Computed values

MnFe6Ge in P-6m2, Cr incorporated on the Fe sublattice (site 2 of 2), on 1 of 18 sublattice sites by r²SCAN (remark: doubtful) -> D(E) averaged from about 0.4 eV below to about 0.4 eV above EF 0.668 states/eV per atom, spin polarisation near the Fermi level -51.90 %, net spin magnetisation per cell 54.38 μ_B, maximum local spin moment 3.792 μ_B
La5Tl3 in I4/mcm by GGA-PBEsol -> D(E) averaged from about 0.4 eV below to about 0.4 eV above EF 1.181 states/eV per atom
AsOF in Cc, Ge substituting for As, 1 in 12 by rVV10 -> net spin magnetisation per cell 1 μ_B
Ag2MnCl5 in P1, neutral Mn-on-Ag antisite (4-fold site), 32-atom cell by PBEsol+DMFT -> largest long-lived d-shell local moment in the paramagnetic state 4.840 μ_B, instantaneous d-shell moment (maximum over sites) 4.856 μ_B
FePdNi4 in C2/m, (110) surface, 12.8 Å film by r²SCAN -> specific surface energy 2.37 J/m2
CaMnSb2 in P4/nmm, neutral Sb vacancy (8-fold site), 32-atom cell by PBEsol+DMFT (remark: not the ground state) -> largest long-lived d-shell local moment in the paramagnetic state 3.913 μ_B, instantaneous d-shell moment (maximum over sites) 3.997 μ_B
Ag4Zn5 in I4/mmm, Ni incorporated on the Zn sublattice (next to 4 Ag and 8 Zn), on 1 of 15 sublattice sites by r²SCAN -> unit cell dimension a 8.241 angstrom, c 4.045 angstrom, average distance from the dopant site to its 12 nearest neighbors 2.688 angstrom, volume change per atom -1.099 %
Ba3CaGa3 in P6_3/mmc, neutral Ca-site vacancy, 42-atom supercell by r²SCAN -> D(E) averaged from about 0.4 eV below to about 0.4 eV above EF 0.593 states/eV per atom
Cu3AsS4 in I-42m, Ge substituting for Cu (site 1 of 2), 1 in 12 by WC (remark: doubtful: it includes the strain energy of another functional's geometry) -> substitution energy 0.60 eV
UCuBi2 (100) in P4/nmm, 9.0 Å thick film by HSE (remark: not the ground state) -> vacuum work function 3.94 eV
Pt5Al3 in Pbam by r²SCAN -> D(E) averaged from about 0.4 eV below to about 0.4 eV above EF 0.276 states/eV per atom
MgFe6P4 in P-6m2, Zn incorporated on the Fe sublattice (11-fold site), x_Zn = 8.33% by r²SCAN (remark: doubtful) -> D(E) averaged from about 0.4 eV below to about 0.4 eV above EF 0.545 states/eV per atom, spin polarisation near the Fermi level -14.67 %, net spin magnetisation per cell 7.619 μ_B, maximum local spin moment 2.572 μ_B